First-principles data

Q: What does PBEsol give for BaCa<sub>3</sub>O<sub>4</sub> (space group C2/m, monoclinic) ((010) biaxial strain, ε = -2.25%)?
A: The computed E<sub>g</sub>^dir is 2.927 eV.

Task: estimate the GW (G0W0 from PBE) result for SiZrO4 (space group I-4m2) (-3.6% biaxial strain in the (001) plane).
Answer: computed E<sub>g</sub>^dir 5.176 eV